rutile titanium dioxide (P42/mnm, No. 136), V_Ti defect
functional: HSE06
remark: sensitive to the host's soft mode; the host may rearrange around v_Ti(0)
metastable (0/−) CTL above the VBM: 1.39 eV
metastable (0/−) CTL below the CBM: 1.99 eV

Ca3GeSe4 (Pmm2, No. 25), Ca vacancy hopping, ion charge: 2, path: the easiest
functional: HSE06 on a learned potential's paths
migration barrier: 1.26 eV

HZO (Pc, No. 7), (Mg_Hf–Si_Hf) defect complex, ordered alloy phase
functional: HSE06
remark: the host may rearrange around Mg_Hf–Si_Hf(+1); a lower state of Mg_Hf–Si_Hf(+1) may be missing; shallow levels aren't counted
maximum stable charge: 1 e

vanadium disulfide (P63/mmc, No. 194), layer: kind 1 of 2
functional: r2SCAN+rVV10
net magnetic moment of the monolayer: 1 μB per formula unit
monolayer thickness excluding van der Waals radii: 2.86 Å
strain ε of the layer when freed from the bulk: 1.4 %
basal spacing of the crystal: 5.90 Å
shortest interatomic distance between layers: 3.51 Å

Ba3MgRu2O9 (P63/mmc), (10-10) surface, ending in half a plane of Ba2Mg2 over O, from the bulk band edges
functional: HSE06
VBM depth below vacuum: 4.64 eV

SrAg2NiF6(010) (P21/c, No. 14), top layer F, then F and AgF
functional: r2SCAN+U
Δz of surface F (positive away from the slab center): -0.52 Å

LaY7O12(111) (I212121, No. 24), top layer 2 O, then 4 O, 2 O and 4 O, from the bulk band edges
functional: HSE06
CBM depth below vacuum: 1.27 eV

cubic GaV4S8(110), top layer S, then S and V
functional: r2SCAN
Δz of surface S (positive away from the slab center): 0.10 Å

Sr3GaP3(001) (Cmce, No. 64), top layer Sr, then 2 Sr
functional: r2SCAN+rVV10
Δz of surface Sr (positive away from the slab center): 0.01 Å

ScCo6Al5(021) (Cmmm, No. 65), top layer half a plane of Sc, then Co
functional: r2SCAN
specific surface energy: 2.49 J m⁻²

AgAlGe2O6 (C2/c, No. 15), V_Ge defect
functional: HSE06
remark: further charges may be stable
(2−/3−) CTL above the VBM: 1.89 eV
(2−/3−) CTL below the CBM: 1.35 eV

CdZnSi2P4 (I-4), O on P's site
functional: r2SCAN with HSE06 band edges
0–0 transition energy for hole capture starting from charge state -1: 1.24 eV
reorganisation energy λ for hole capture by a centre of charge -1: 0.57 eV
average phonon energy ⟨ħω⟩ for hole trapping at a defect of charge -1: 24 meV
classical activation barrier to radiationless hole capture at a centre of charge -1: 0.20 eV
PL peak position for radiative hole capture by the -1 charge state: 0.67 eV
full width at half maximum of the emission band at room temperature for hole capture at charge -1: 0.42 eV

Cr0.25Zn0.75O (P63/mmc, No. 194), substitutionally disordered alloy
functional: HSE06
calculated band gap E_g: 0.96 eV

Cd4SeS3 (R3m, No. 160), H_i defect, growth conditions giving the lowest defect formation energy
functional: r2SCAN+rVV10 with HSE06 band edges
remark: further charges may be stable
ΔH_f (E_F = E_VBM + E_g/2): 1.34 eV

BaZn(CO3)F2 (P63/m, No. 176), S_F defect
functional: r2SCAN with HSE06 band edges
remark: further charges may be stable
number of unpaired electrons in the +3 charge state: 0.00
number of unpaired electrons in the +1 charge state: 0.00
number of unpaired electrons in the 0 charge state: 1
number of unpaired electrons in the -1 charge state: 0.00

ditellurium pentoxide (P21, No. 4), C_O defect, lattice site 2a (0.03 0.65 0.1), host decomposition products as atomic reservoirs
functional: r2SCAN with HSE06 band edges
remark: further charges may be stable
defect formation energy at the valence band maximum (q = +2): 2.81 eV
defect formation energy at the valence band maximum (q = +1): 4.45 eV
defect formation energy at the valence band maximum (q = 0): 5.99 eV
defect formation energy at the valence band maximum (q = -2): 11.79 eV